{"formula": "4H-SiC", "sg": "P63mc", "case": "Al on Si's site next to a vacancy of Si, in the lowest form on its migration path", "xc": "PBEsol", "remark": "a rival form or path lies close; the pair may not be bound; the supercell may bias an open shell's anisotropy; not checked against measurements", "lowest eigenvalue of the elastic dipole tensor in charge state -1, with the Fermi level at the VBM (positive for lattice expansion) [eV]": -21.0, "middle principal elastic dipole moment at charge -1, Fermi level at VBM (sign convention: positive expands the crystal) [eV]": -7.9, "elastic dipole tensor, max. principal value (q = -1, EF at VBM, > 0 for expansion) [eV]": 4.0}
{"formula": "anatase O₂Ti", "sg": "I4₁/amd", "case": "N_O-Al_Ti associate, in its lowest form at each charge", "xc": "DD-r2SCAN", "remark": "not checked against measurements", "lowest eigenvalue of the elastic dipole tensor in charge state +4, with the Fermi level at the VBM (positive for lattice expansion) [eV]": 14.3, "middle principal elastic dipole moment at charge +4, Fermi level at VBM (sign convention: positive expands the crystal) [eV]": 20.7, "elastic dipole tensor, max. principal value (q = +4, EF at VBM, > 0 for expansion) [eV]": 24.5}
{"formula": "MgO", "sg": "Fm-3m", "case": "B on Mg's site next to a vacancy of O, in its lowest form at each charge", "xc": "DD-r2SCAN", "remark": "not checked against measurements", "lowest eigenvalue of the elastic dipole tensor in charge state +3, with the Fermi level at the VBM (positive for lattice expansion) [eV]": 5.6, "middle principal elastic dipole moment at charge +3, Fermi level at VBM (sign convention: positive expands the crystal) [eV]": 10.6, "elastic dipole tensor, max. principal value (q = +3, EF at VBM, > 0 for expansion) [eV]": 15.7}
{"formula": "HfO₄Si", "sg": "I4₁/amd", "case": "V_O-P_Si associate, in its lowest form at each charge", "xc": "r²SCAN", "remark": "not checked against measurements", "lowest eigenvalue of the elastic dipole tensor in charge state -1, with the Fermi level at the VBM (positive for lattice expansion) [eV]": 1.0, "middle principal elastic dipole moment at charge -1, Fermi level at VBM (sign convention: positive expands the crystal) [eV]": 1.5, "elastic dipole tensor, max. principal value (q = -1, EF at VBM, > 0 for expansion) [eV]": 4.3}
{"formula": "ferroelectric orthorhombic HfO₂", "case": "N_O, in its lowest form at each charge", "xc": "DD-r2SCAN", "remark": "the supercell may bias an open shell's anisotropy; not checked against measurements", "P_min (q = 0), lowest principal value of the elastic dipole tensor Pij (P > 0 for expansion) [eV]": -0.4, "middle principal value of the elastic dipole tensor Pij at q = 0 (positive = expands the crystal) [eV]": 3.9, "maximum eigenvalue of the elastic dipole tensor Pij for q = 0 (positive = expansive) [eV]": 4.9}
{"formula": "beta-Si3N4", "sg": "P63/m", "case": "Bi on Si's site, in its lowest form at each charge", "xc": "DD-r2SCAN", "remark": "not checked against measurements", "lowest eigenvalue of the elastic dipole tensor in charge state +1, with the Fermi level at the VBM (positive for lattice expansion) [eV]": 20.4, "middle principal elastic dipole moment at charge +1, Fermi level at VBM (sign convention: positive expands the crystal) [eV]": 22.8, "elastic dipole tensor, max. principal value (q = +1, EF at VBM, > 0 for expansion) [eV]": 23.0}
{"formula": "AlN", "case": "V_Al-Ga_Al associate, in the lowest form on its migration path", "xc": "r²SCAN", "remark": "a rival form or path lies close; not checked against measurements", "lowest eigenvalue of the elastic dipole tensor in charge state -3, with the Fermi level at the VBM (positive for lattice expansion) [eV]": -10.3, "middle principal elastic dipole moment at charge -3, Fermi level at VBM (sign convention: positive expands the crystal) [eV]": 24.2, "elastic dipole tensor, max. principal value (q = -3, EF at VBM, > 0 for expansion) [eV]": 24.2}
{"formula": "Ge", "case": "Mnᵢ, in its lowest form at each charge", "xc": "HSE06", "lowest eigenvalue of the elastic dipole tensor in charge state +1, with the Fermi level at the VBM (positive for lattice expansion) [eV]": 4.2, "middle principal elastic dipole moment at charge +1, Fermi level at VBM (sign convention: positive expands the crystal) [eV]": 6.3, "elastic dipole tensor, max. principal value (q = +1, EF at VBM, > 0 for expansion) [eV]": 6.3}
{"formula": "low quartz (O₂Si)", "case": "V_O-V_O associate, in its lowest form at each charge", "xc": "DD-r2SCAN", "remark": "not checked against measurements", "P_min (q = 0), lowest principal value of the elastic dipole tensor Pij (P > 0 for expansion) [eV]": -11.5, "middle principal value of the elastic dipole tensor Pij at q = 0 (positive = expands the crystal) [eV]": -3.9, "maximum eigenvalue of the elastic dipole tensor Pij for q = 0 (positive = expansive) [eV]": 0.3}
{"formula": "C-type O₃Y₂", "case": "Hf_Y, in its lowest form at each charge", "xc": "r²SCAN", "remark": "not checked against measurements", "lowest eigenvalue of the elastic dipole tensor in charge state -1, with the Fermi level at the VBM (positive for lattice expansion) [eV]": -4.9, "middle principal elastic dipole moment at charge -1, Fermi level at VBM (sign convention: positive expands the crystal) [eV]": -0.1, "elastic dipole tensor, max. principal value (q = -1, EF at VBM, > 0 for expansion) [eV]": 2.2}
{"formula": "beta-Ga2O3", "sg": "C2/m", "case": "interstitial Fe, in the lowest form on its migration path", "xc": "r²SCAN", "remark": "a rival form or path lies close; the supercell may bias an open shell's anisotropy; not checked against measurements", "lowest eigenvalue of the elastic dipole tensor in charge state +3, with the Fermi level at the VBM (positive for lattice expansion) [eV]": 13.9, "middle principal elastic dipole moment at charge +3, Fermi level at VBM (sign convention: positive expands the crystal) [eV]": 18.6, "elastic dipole tensor, max. principal value (q = +3, EF at VBM, > 0 for expansion) [eV]": 23.0}
{"formula": "Si", "case": "Clᵢ-V_Si associate, in its lowest form at each charge", "xc": "HSE06", "remark": "the spin is unsure", "P_min (q = 0), lowest principal value of the elastic dipole tensor Pij (P > 0 for expansion) [eV]": 5.8, "middle principal value of the elastic dipole tensor Pij at q = 0 (positive = expands the crystal) [eV]": 6.4, "maximum eigenvalue of the elastic dipole tensor Pij for q = 0 (positive = expansive) [eV]": 10.3}
{"formula": "HfZrO4", "sg": "Pc", "case": "F on O's site, an ordered alloy, in its lowest form at each charge", "xc": "r²SCAN", "remark": "not checked against measurements", "lowest eigenvalue of the elastic dipole tensor in charge state -1, with the Fermi level at the VBM (positive for lattice expansion) [eV]": 0.4, "middle principal elastic dipole moment at charge -1, Fermi level at VBM (sign convention: positive expands the crystal) [eV]": 5.9, "elastic dipole tensor, max. principal value (q = -1, EF at VBM, > 0 for expansion) [eV]": 12.7}
{"formula": "Ir", "case": "V_Ir-Ta_Ir associate, in the lowest form on its migration path", "xc": "RPBE", "remark": "a rival form or path lies close; the same calculation in PBEsol missed its lab check", "lowest eigenvalue of the elastic dipole tensor (positive for lattice expansion) [eV]": -7.6, "median of the three elastic dipole tensor eigenvalues (positive when the crystal tends to expand) [eV]": -4.2, "largest principal value of the elastic dipole tensor (positive for lattice expansion) [eV]": -3.8}
{"formula": "Si2N2O", "sg": "Cmc21", "case": "interstitial Li, in the lowest form on its migration path", "xc": "r²SCAN", "remark": "not checked against measurements", "lowest eigenvalue of the elastic dipole tensor in charge state +1, with the Fermi level at the VBM (positive for lattice expansion) [eV]": -6.9, "middle principal elastic dipole moment at charge +1, Fermi level at VBM (sign convention: positive expands the crystal) [eV]": -6.3, "elastic dipole tensor, max. principal value (q = +1, EF at VBM, > 0 for expansion) [eV]": -5.7}
{"formula": "α-MoSi₂", "sg": "I4/mmm", "case": "S_Si", "xc": "r²SCAN", "remark": "not checked against measurements", "lowest eigenvalue of the elastic dipole tensor (positive for lattice expansion) [eV]": -2.8, "median of the three elastic dipole tensor eigenvalues (positive when the crystal tends to expand) [eV]": 2.9, "largest principal value of the elastic dipole tensor (positive for lattice expansion) [eV]": 2.9}
{"formula": "alpha-Al2O3", "sg": "R-3c", "case": "Pd on Al's site, in its lowest form at each charge", "xc": "HSE06", "remark": "the supercell may bias an open shell's anisotropy; not checked against measurements", "P_min (q = 0), lowest principal value of the elastic dipole tensor Pij (P > 0 for expansion) [eV]": 9.0, "middle principal value of the elastic dipole tensor Pij at q = 0 (positive = expands the crystal) [eV]": 9.7, "maximum eigenvalue of the elastic dipole tensor Pij for q = 0 (positive = expansive) [eV]": 16.3}
{"formula": "GaInO₄Zn", "sg": "P2/m", "case": "Sn_In-Li_Zn associate, with its cations ordered, in its lowest form at each charge", "xc": "DD-r2SCAN", "remark": "not checked against measurements", "P_min (q = 0), lowest principal value of the elastic dipole tensor Pij (P > 0 for expansion) [eV]": -5.7, "middle principal value of the elastic dipole tensor Pij at q = 0 (positive = expands the crystal) [eV]": -5.2, "maximum eigenvalue of the elastic dipole tensor Pij for q = 0 (positive = expansive) [eV]": -4.4}
{"formula": "GaN", "case": "V_N-Ge_Ga associate, in its lowest form at each charge", "xc": "HSE06", "remark": "not checked against measurements", "P_min (q = 0), lowest principal value of the elastic dipole tensor Pij (P > 0 for expansion) [eV]": -8.8, "middle principal value of the elastic dipole tensor Pij at q = 0 (positive = expands the crystal) [eV]": -8.8, "maximum eigenvalue of the elastic dipole tensor Pij for q = 0 (positive = expansive) [eV]": 14.2}
{"formula": "baddeleyite (O₂Zr)", "case": "V_Zr-Nb_Zr associate, in the lowest form on its migration path", "xc": "PBEsol", "remark": "a rival form or path lies close; not checked against measurements", "lowest eigenvalue of the elastic dipole tensor in charge state -3, with the Fermi level at the VBM (positive for lattice expansion) [eV]": -0.8, "middle principal elastic dipole moment at charge -3, Fermi level at VBM (sign convention: positive expands the crystal) [eV]": 0.1, "elastic dipole tensor, max. principal value (q = -3, EF at VBM, > 0 for expansion) [eV]": 13.8}
{"formula": "cubic Sc2O3", "sg": "Ia-3", "case": "B on Sc's site next to a vacancy of Sc, in the lowest form on its migration path", "xc": "PBEsol", "remark": "a rival form or path lies close; not checked against measurements", "lowest eigenvalue of the elastic dipole tensor in charge state -3, with the Fermi level at the VBM (positive for lattice expansion) [eV]": 3.4, "middle principal elastic dipole moment at charge -3, Fermi level at VBM (sign convention: positive expands the crystal) [eV]": 7.8, "elastic dipole tensor, max. principal value (q = -3, EF at VBM, > 0 for expansion) [eV]": 12.9}
{"formula": "GaP", "case": "Hᵢ-N_P associate, in its lowest form at each charge", "xc": "HSE06", "remark": "not checked against measurements", "lowest eigenvalue of the elastic dipole tensor in charge state +1, with the Fermi level at the VBM (positive for lattice expansion) [eV]": -6.3, "middle principal elastic dipole moment at charge +1, Fermi level at VBM (sign convention: positive expands the crystal) [eV]": -6.3, "elastic dipole tensor, max. principal value (q = +1, EF at VBM, > 0 for expansion) [eV]": 4.8}
{"formula": "zinc-blende ZnS", "sg": "F-43m", "case": "interstitial H, in the lowest form on its migration path", "xc": "PBEsol", "remark": "not checked against measurements", "lowest eigenvalue of the elastic dipole tensor in charge state -1, with the Fermi level at the VBM (positive for lattice expansion) [eV]": -0.2, "middle principal elastic dipole moment at charge -1, Fermi level at VBM (sign convention: positive expands the crystal) [eV]": 1.3, "elastic dipole tensor, max. principal value (q = -1, EF at VBM, > 0 for expansion) [eV]": 2.4}
{"formula": "rock-salt TiN", "sg": "Fm-3m", "case": "Ag on Ti's site next to a vacancy of Ti, in the lowest form on its migration path", "xc": "RPBE", "remark": "a rival form or path lies close; not checked against measurements", "lowest eigenvalue of the elastic dipole tensor (positive for lattice expansion) [eV]": 4.9, "median of the three elastic dipole tensor eigenvalues (positive when the crystal tends to expand) [eV]": 6.3, "largest principal value of the elastic dipole tensor (positive for lattice expansion) [eV]": 10.3}